Computed values

Cd8Se7Te (Pm), neutral Se self-interstitial (Se_i), 32-atom cell, from the pure elements by rev-vdW-DF2 (remark: doubtful: it includes the strain energy of another functional's geometry) => formation energy 1.4 eV